First-principles data

[r2SCAN+rVV10] triclinic Ga2MgTe3Se (P1, no. 1): shear modulus = 18.0 GPa, Young's modulus = 45.9 GPa, Poisson ratio = 0.27, density = 4.91 g/cm³, hydrostatic bulk modulus = 33.3 GPa, universal anisotropy index = 1.3
[r2SCAN + SOC] rhombohedral cesium lead fluoride (R3c, no. 161): valence spin splitting = 31 meV, valence spin splitting coefficient α = 0.42 eV Å, conduction spin splitting = 270 meV, conduction spin splitting coefficient α = 1.4 eV Å
[DFT-r2SCAN] tetragonal Th2Li2As3O (P4/nmm, no. 129): volume = 19.4 Å³ per atom
[DFT-r2SCAN] rhombohedral Ga3LiFr2F12 (R-3m, no. 166): mean Bader basin volume (Fr) = 39.3 Å³, mean Bader basin volume (Li) = 3.0 Å³, mean Bader basin volume (Ga) = 6.5 Å³, mean Bader basin volume (F) = 14.1 Å³
[r2SCAN+rVV10] triclinic C13H13NO3 (P-1, no. 2): hole mass (at 5° from [111]) = 2.0 m_e, hole mass (at 29° from [10−1]) = 16 m_e, hole mass (at 18° from b) = 40 m_e
[DFT-r2SCAN] Mg5In2Sn (Immm): mean Bader basin volume (Mg) = 9.4 Å³, mean Bader basin volume (In) = 42.5 Å³, mean Bader basin volume (Sn) = 48.4 Å³
[DFT-r2SCAN] monoclinic HfGaInF6 (C2, no. 5): mean Bader basin volume (In) = 33.9 Å³, mean Bader basin volume (Ga) = 25.6 Å³, mean Bader basin volume (Hf) = 9.9 Å³, mean Bader basin volume (F) = 17.5 Å³
[DFT-HSE06] rhombohedral SrBa2TeO6 (R-3, no. 148): computed least direct gap = 5.41 eV, computed band gap with spin-orbit coupling = 5.29 eV, computed least direct gap with spin-orbit coupling = 5.41 eV